| Compound | Symmetry | System | Functional | Remark | ⁶⁹Ga isotropic hyperfine coupling [MHz] | Dipolar hyperfine coupling T(⁶⁹Ga) (A∥ = A_iso + 2T) [MHz] |
|---|---|---|---|---|---|---|
| wurtzite gallium nitride | P63mc | In_Ga–V_Ga pair, charge -2, spin 1/2, about Cs symmetry, nucleus: Ga with 4 N at 1.93 to 1.96 Å, 3.02 Å from the atom with the most spin | DD-PBE0 on HSE06 geometries | the isotropic part lacks core polarization | -7.61 | 0.25 |
| beta-gallium oxide | - | Se_O, charge +3, spin 1/2, on the O site with 3 Ga at a mean 1.91 Å, about C1 symmetry, nucleus: Ga with 4 O at 1.81 to 1.89 Å, 3.1 Å from the atom with the most spin | PBEsol on HSE06 geometries | this charge is never the stable one; the isotropic part lacks core polarization | -21.3 | 0.15 |